| formula | case | functional | remark | O 1s core-level binding energy shift relative to the O average in the defect-free film [eV] |
|---|---|---|---|---|
| amorphous InGaZnO4 cooled from the melt at 270 K/ps | O atom (neighbours Ga at 1.89 Å (which has 4 O), Zn at 1.99 Å (4 O), Zn at 2.02 Å (4 O), Ga at 2.08 Å (5 O)), pristine, quenched model 8 | LAK ΔSCF on r2SCAN geometries | not checked against measurements; a learned potential made the glass | 0.40 |